First-principles data

Formula; Space group; Functional; Permittivity at 633 nm (ε1); Permittivity at 633 nm (ε2)
Ti2VFe3; #123; DFT-r2SCAN; 1.4; 19
MgHf4In5; P4/mmm; DFT-r2SCAN; 4.4; 21
Y5CuAg4; #123; DFT-r2SCAN; -3.7; 6.3
Th4PdPt3; #25; DFT-r2SCAN; -5.0; 15
La4PtAl; #11; DFT-r2SCAN; -9.4; 23
FeCo7; Immm; DFT-r2SCAN; -0.55; 11
Ca4RhP; #123; DFT-r2SCAN; 6.9; 10
TiRh5Ga2; I4/mmm; DFT-r2SCAN; 3.3; 36
HoRu2P2; #139; DFT-r2SCAN; 4.6; 14
Ir3PtGe4; #6; DFT-r2SCAN; 11; 17
TaNb2Rh; #131; DFT-r2SCAN; -4.4; 38
Sc3Cu3GeSi2; #189; DFT-r2SCAN; 6.6; 20